Calculated properties

1. orthorhombic yttrium nickelate (001) surface (space group Pnma, no. 62), film thickness 10.3 Å: CHGNet 0.3.0 (machine-learned potential) surface energy 0.95 J m⁻²